Ru(PF3)3 adsorbed on Ru/Si-terminated CsCl-type RuSi(110); rev-vdW-DF2; nearest surface Si distance from adsorbate Ru: 2.46 Å; shortest Ru(adsorbate)–Ru(surface) bond length: 3.00 Å; largest Ru-P bond length inside the adsorbate: 2.22 Å; largest F-P bond length inside the adsorbate: 1.59 Å